Calculated properties

When the O–vacancy complex in Ir [Fm-3m] (O coordination: 3 Ir, incl. E_f(vacancy), O source: H₂O, H₂ released) is calculated with RPBE on rescaled r2SCAN geometries (remark: not checked against measurements), the solution energy (without zero-point energy) is 4.45 eV and the solution energy (with zero-point energy from r2SCAN) is 4.25 eV.
We ran ωB97M-V//ωB97X-D3(BJ) on a reaction intermediate (TiBr₄ + SiF₂ → Ti(SiBrF₂)Br₃, insertion, gas phase) (singlet, with both the reactant and the product bonds) (remark: not checked against measurements) and found that its enthalpy at 298 K relative to the separated reactants is -31.3 kJ/mol.
We ran ωB97M-V//ωB97X-D3(BJ) on the gas-phase dissociation TiHF⁺ → TiF + H⁺ (remark: not checked against measurements) and found that its dissociation energy at 0 K is 8.70 eV.
We ran PBEsol on silicon atoms randomly occupying tantalum lattice sites in tantalum silicide (TaSi₂) [P6₂22] (defect-to-lattice-site ratio 12.2:100, corresponding to 37% of the tantalum positions) (remark: the lattice partly rebuilt itself on relaxing) and found that its density of states at the Fermi level is 0.32 states/(eV atom).
We ran LAK on r2SCAN geometries on an O atom (bonded to 1 Ga and 3 Zn; 3.18 Å from the defect) at interstitial H (charge +1; as a hydroxyl; nearest metals Ga at 2.3 Å, Zn at 2.6 Å, In at 2.8 Å, In at 2.9 Å and In at 3.0 Å) in a-InGaZnO₄ (remark: such values missed their lab check; a learned potential made the glass; includes a lasting rearrangement of the glass) and found that its quadrupole coupling C_Q of ¹⁷O is -1.82 MHz.
We ran r2SCAN on r2SCAN+rVV10 geometries on an S atom (bonded to H and C, and to Hf of the surface; donating an H bond to O) of intact adsorbed MeSH on hydroxylated monoclinic HfO2(-111), with 2.3 terminal OH and 2.3 bridging OH per nm² (coverage 0.76 per nm²) and found that its Bader charge of S (ground state) is -0.18 e, its Bader charge of S (with the core hole, counting its charge) is -0.13 e and its adsorbate's gain of Bader electrons with the core hole (which overstates the charge transfer) is 0.22.
We ran ωB97X-D3(BJ) on the gas-phase abstraction MoH2Cp2 + O → MoHCp2 + OH and found that its reaction entropy at 298 K and 1 bar is 33.1 J/(mol K) and its zero-point contribution to the reaction enthalpy is -3.4 kJ/mol.
When a Ga atom (bonded to 4 O; 2.49 Å from the defect) at interstitial H (charge -1; as H on metal; nearest metals Ga at 1.6 Å, Zn at 1.7 Å, Ga at 2.5 Å, Ga at 3.0 Å and In at 3.0 Å) in amorphous In-Ga-Zn oxide (In:Ga:Zn = 2:3:1) is calculated with r2SCAN (remark: not checked against measurements; a learned potential made the glass; usually not the lowest form at this charge; includes a lasting rearrangement of the glass; without the cell's charged background, about 0.2 eV higher per unit of positive charge; with the core hole its sign may differ), the initial-state Ga 1s binding-energy shift (relative to its element's mean in the defect-free film) is 0.05 eV and the initial-state Ga 1s binding-energy shift (relative to the same atom without the defect) is 0.14 eV.
When one Ag atom on defect-free freestanding single-layer 1T-SnS₂ is calculated with r2SCAN+rVV10 (remark: this method missed its lab check), the binding energy (at its deepest site, against the free atom, positive if bound) is 1.71 eV, the energy relative to the free atom (at the transition state for passing through) is 1.07 eV, the energy relative to bulk Ag (at its deepest site) is 1.46 eV and the energy relative to bulk Ag (at the transition state for passing through) is 4.24 eV.
We ran scalar-relativistic CCSD(T) on a pair of neutral C and In atoms in vacuum (pair energy minus the sum of the isolated-atom energies, lowest state found) (remark: not checked against measurements) and found that its interaction energy (1.6 Å apart) is 1.265 eV, its interaction energy (1.8 Å apart) is -1.358 eV and its interaction energy (2 Å apart) is -2.465 eV.
We ran DD-PBE0 on HSE06 geometries on N on O's site next to interstitial H in bixbyite In2O3 [Ia-3] (charge +1, spin 1/2, about C1 symmetry, nucleus: N with 4 In at 2.15 to 2.55 Å, part of the defect and with the most spin) (remark: this charge is never the stable one) and found that its isotropic ¹⁴N hyperfine coupling a is 25.0 MHz, its axial ¹⁴N hyperfine coupling b (A∥ = a + 2b) is 37.2 MHz, its quadrupole coupling eQVzz/h of ¹⁴N is 4.94 MHz and its net spin on the atom (in its Voronoi cell) is 0.844 electrons.
When C-substituted Si₃Ge (P-4m2, 3.12% of Ge atoms replaced, dopant density 3.8×10²⁰ cm⁻³) (ordered alloy, neutral dopants in a periodic supercell, undoped r2SCAN lattice parameters, without SOC) is calculated with TASK on r2SCAN geometries (remark: not checked against measurements), the energy of the conduction valley at 0.33 of the way from Γ to Z relative to the band edge (undoped host) is 0.254 eV and the change on doping in the energy of the conduction valley at 0.33 of the way from Γ to Z relative to the band edge is -0.004 eV.